## Si(100)-(2×1) surface made up of H–Si–Si–NH2 dimers with all NH2 groups on one side of the row, band of the antisymmetric N-H stretch of NH2 bonded to Si (2 modes per cell) at the reacting site after the step N-H* + HfCl4 → N-HfCl3* + HCl, simulation cell of 1.2 nm²
r2SCAN+rVV10 results
remark: not checked against measurements; this method's intensities are noisy on Si and Ge, and weak ones by twofold or more; the product may have lower forms
infrared intensity (per cell, field normal to the surface): 2.4 km/mol

## a-SiO2 terminated by OH at an areal density of 4.1 nm⁻², band of the scissor of CH2 bonded to C and N (mixed with the antisymmetric deformation of CH3 bonded to C; the lower in wavenumber of 2 such; one mode per cell) at the reacting site before the step O-H* + O-Hf(NEtMe)3* → (O)2Hf(NEtMe)2* + HNEtMe (earlier: Hf(NEtMe)4 binds at O-H and loses NEtMe as HNEtMe), simulation cell of 1.5 nm²
rev-vdW-DF2 results
remark: not checked against measurements; one small patch, and a learned potential made the glass
infrared intensity (per cell, field normal to the surface): 0.0 km/mol

## H-terminated Ge(110) (apart from the reaction site), band of the bend of GeH bonded to three Ge (4 modes per cell) at the reacting site after the step SiH4(g) → SiH3* + H* (at two bonded surface atoms (bare Ge and bare Ge)), simulation cell of 1.4 nm²
GGA-PBEsol results
remark: not checked against measurements; the product may have lower forms
infrared intensity (per cell, field normal to the surface): 2.0 km/mol

## hydroxylated α-Al2O3(0001), with 15.3 bridging OH per nm², band of the bend of OH bonded to two Al and Hf (mixed with the bend of OH bonded to two Al; the 2nd highest in wavenumber of 3 such; 2 modes per cell) at the reacting site after the step O-H* + Hf(OMe)4 → O-Hf(OMe)3* + MeOH, 1.4 nm² cell
GGA-PBEsol results
remark: not checked against measurements; the product may have lower forms
infrared intensity (per cell, field normal to the surface): 55 km/mol

## β-Si3N4(0001) with 6.0 NH2 and 6.0 NH per nm², band of the C-C stretch of CH bonded to two C and Hf (mixed with the bend of CH bonded to two C and Hf; the 2nd highest in wavenumber of 3 such; 6 modes per cell) at the reacting site after the step N-H* + Hf(MeCp)2Me(OMe) → N-Hf(MeCp)2(OMe)* + CH4, 1.5 nm² cell
r2SCAN+rVV10 results
remark: not checked against measurements; the product may have lower forms
infrared intensity (per cell, field normal to the surface): 2.5 km/mol

## clean Ru(0001) surface, band of the symmetric C-H stretch of CH3 bonded to three Ru (one mode per cell) at the reacting site before the step Me* + H* → CH4 (earlier: CH4 dissociates at a bond to H), simulation cell of 1.0 nm²
rev-vdW-DF2 results
remark: not checked against measurements
infrared intensity (per cell, field normal to the surface): 0.0 km/mol

## (10-10) surface of AlN with one NH2 group bonded to each outermost aluminum and one hydrogen atom to each outermost nitrogen, band of the bend of NH bonded to three Al (the highest in wavenumber of 4 such; one mode per cell) at the reacting site after the step N-H* + SiMe3(NMe2) → N-SiMe3* + HNMe2, simulation cell of 0.9 nm²
GGA-PBEsol results
remark: not checked against measurements; the product may have lower forms; rough, from few k-points
infrared intensity (per cell, summed over both in-plane directions): 71 km/mol

## GaN(10-10), with one OH on each top Ga and one H on each top N, band of the O-H stretch of weakly hydrogen-bonded OH bonded to Ga (6 modes per cell), 1.0 nm² cell
GGA-PBEsol results
remark: not checked against measurements
infrared intensity (per cell, field normal to the surface): 54 km/mol

## a-HfO2 terminated by OH at an areal density of 6.7 nm⁻², band of the bend of OH bonded to two Hf (the 5th highest in wavenumber of 5 such; one mode per cell), simulation cell of 1.2 nm²
GGA-PBEsol results
remark: not checked against measurements; one small patch, and a learned potential made the glass; rough, from few k-points
infrared intensity (per cell, summed over both in-plane directions): 84 km/mol